Q: What does WC give for Ge5Si2C [P3m1] (+0.75% uniaxial strain along [11-20])?
A: The calculated bandgap is 0.0 eV.

Q: What does LDA (VWN) give for Pt4S3Se5 [#156]?
A: The DOS within ~0.4 eV of EF is 0.215 states/eV per atom.

Q: What does GAM give for Ca2OPo [#129]?
A: The min. optical phonon freq. at Γ (imag. as negative) is 51.33 1/cm, the average high-frequency dielectric constant is 6.805, the static refractive index n(0) averaged over directions is 2.609 and the ne − no is -0.235.

Task: estimate the CAM-B3LYP result for ZnSiN2 [I-42d] (at 10 GPa).
Answer: calculated bandgap 7.9 eV